Calculated properties

According to r2SCAN, AlNbCN in P-6m2 has a formation energy of -0.73 eV/atom.

According to optPBE-vdW, In4Ga3P5As2 in R3m (remark: doubtful: it includes the strain energy of another functional's geometry) has a formation energy of 0.01 eV/atom.

According to r2SCAN+rVV10, HgPbTe2 in P-4m2 has a formation energy of -0.13 eV/atom.

In the lab, Zn3N2 (cubic, Ia-3) shows a formation enthalpy of -22.6 kJ/mol (298 K). According to PET-MAD-S 1.6 (machine-learned potential), Zn3N2 in Fmmm has a formation energy of 0.10 eV/atom.